{"compound": "InCrBr7", "space_group": "P-1", "method": "r2SCAN+U+rVV10", "mean atomic volume [Å³ per atom]": 30}
{"compound": "Ga2Mn3", "space_group": "No. 139", "method": "r²SCAN", "formation energy from the elements [eV atom⁻¹]": -0.2}
{"compound": "Mn3SiSe5", "space_group": "No. 119", "method": "r2SCAN+rVV10", "density [g cm⁻³]": 5.07, "formation energy with respect to competing phases [meV per atom]": 238, "cohesive energy [eV atom⁻¹]": 3.74, "Fermi-level density of states [per eV per atom]": 0.30}
{"compound": "VIrBi2Te6", "space_group": "No. 4", "method": "r2SCAN+rVV10", "remark": "the magnetic order is undecided", "net magnetization [μB/atom]": 0.3}
{"compound": "ScLa2N3", "space_group": "No. 62", "method": "r²SCAN", "formation energy from the elements [eV atom⁻¹]": -1.7}
{"compound": "PtTi3P2", "space_group": "No. 51", "method": "r2SCAN+rVV10", "net magnetization [μB/atom]": 0.0}
{"compound": "InSc4N5", "space_group": "No. 129", "method": "r²SCAN", "formation energy from the elements [eV atom⁻¹]": -1.7}
{"compound": "H-phase AlTi2C", "system": "(10-10) surface", "method": "r²SCAN", "work function Φ [eV]": 4.1}
{"compound": "CuYLa2O5", "space_group": "No. 11", "method": "r²SCAN", "mean atomic volume [Å³ per atom]": 16}
{"compound": "Ga2ZrO3", "space_group": "P21/c", "method": "r²SCAN", "density [g cm⁻³]": 5.65, "formation energy with respect to competing phases [meV per atom]": 38, "cohesive energy [eV atom⁻¹]": 5.74, "Fermi-level density of states [per eV per atom]": 0.05}
{"compound": "BiMoO4", "space_group": "P21/c", "method": "r2SCAN+rVV10", "mean atomic volume [Å³ per atom]": 13}
{"compound": "InAlF4", "space_group": "P4/mbm", "method": "r2SCAN+rVV10", "calculated band gap Eg [eV]": 3.3}
{"compound": "AlMn3LaN4", "space_group": "No. 88", "method": "r²SCAN", "mean atomic volume [Å³ per atom]": 12}
{"compound": "strontium iodide (SrI2)", "space_group": "No. 164", "measured": "SrI2 (Pbca): formation enthalpy = -563.1 kJ/mol (298 K), cohesive energy = 224.2 kcal/mol", "method": "the RPA on formation and cohesion (on r2SCAN's orbitals)", "RPA-calculated E_form [eV atom⁻¹]": -1.97, "E_coh (RPA) [eV atom⁻¹]": 3.26}
{"compound": "Ti4CO2", "space_group": "No. 62", "method": "r2SCAN+rVV10", "formation energy from the elements [eV atom⁻¹]": -2.0}
{"compound": "Co5Y3Ca2C5", "space_group": "No. 47", "method": "r²SCAN", "formation energy from the elements [eV atom⁻¹]": -0.2}
{"compound": "sodium manganese trifluoride (NaMnF3)", "space_group": "No. 62", "method": "a study of an altermagnet's splitting in HSE06 (with r2SCAN+U's k-mesh correction)", "remark": "from a coarse k-mesh", "mean altermagnetic spin-splitting energy calculated with the HSE06 hybrid functional [eV]": 0.002}
{"compound": "Ir2BaO6", "space_group": "No. 162", "method": "r²SCAN", "formation energy from the elements [eV atom⁻¹]": -1.4}
{"compound": "CoMn3Ge2", "space_group": "No. 187", "system": "(0001) surface", "method": "r²SCAN", "remark": "perhaps lowered by a distortion", "surface energy [J/m^2]": 1.2}
{"compound": "1T-vanadium diselenide", "method": "r2SCAN with spin-orbit coupling, self-consistent", "MCA constant K from self-consistent r2SCAN calculations [MJ/m³]": -0.90, "MCA energy per magnetic atom calculated self-consistently with r²SCAN [meV]": -0.346}
{"compound": "In2SbAs", "space_group": "P3m1", "method": "r2SCAN+rVV10", "compression modulus [GPa]": 51}
{"compound": "FeCu5O4", "space_group": "No. 2", "method": "r2SCAN+U", "modulus of rigidity (G) [GPa]": 11, "Young's modulus E [GPa]": 31}
{"compound": "Ir2Ni2Ba3RbO12", "space_group": "No. 187", "method": "r²SCAN", "mean atomic volume [Å³ per atom]": 14}
{"compound": "RuCa3NaO6", "space_group": "No. 167", "method": "r²SCAN", "maximum altermagnetic spin splitting [eV]": 0.09, "stabilization energy of the best altermagnetic state over the best non-altermagnetic state [meV per magnetic atom]": 13.1}
{"compound": "SnSb2Se3S", "space_group": "No. 11", "method": "r2SCAN+rVV10", "calculated band gap Eg [eV]": 0.8}
{"compound": "Al2MoO6", "space_group": "P21/c", "method": "r²SCAN", "calculated band gap Eg [eV]": 2.9}
{"compound": "GeTcO4", "space_group": "No. 13", "method": "r²SCAN", "largest local moment [Bohr magnetons]": 1.60, "magnetisation μ0M [T]": 0.00, "energy gain of the FM state over the most stable alternative spin configuration [meV per magnetic atom]": -123}
{"compound": "YAl3Se6", "space_group": "P1", "method": "r2SCAN+rVV10", "net magnetization [μB/atom]": 0.0}
{"compound": "Co3H", "space_group": "No. 194", "method": "r²SCAN", "compression modulus [GPa]": 221}
{"compound": "Fe17Rb13O32", "space_group": "No. 82", "method": "r2SCAN+U", "mean atomic volume [Å³ per atom]": 17}
{"compound": "Rh6CoFe7", "space_group": "No. 123", "system": "(107) surface", "method": "r²SCAN", "surface energy [J/m^2]": 2.1}
{"compound": "InAg3I4", "space_group": "No. 8", "system": "without spin polarization", "method": "r2SCAN+rVV10", "mean atomic volume [Å³ per atom]": 37}